Computed values

Within r2SCAN meta-GGA, MnNiF4 in Cmmm, #65 is found to have a largest spin moment on one atom of 4.576 μB.

YMn4Ni5In2 in P4/mbm, #127 was studied in DFT (PBE), where its largest spin moment on one atom equals 3.170 μB.